Calculations on substitutional hafnium on the niobium site (Hf_Nb) in ζ-niobium(V) oxide with DD-RSH-CAM yield a magnitude of the Hf displacement from its lattice site for defect charge +1 of 0.15 Å.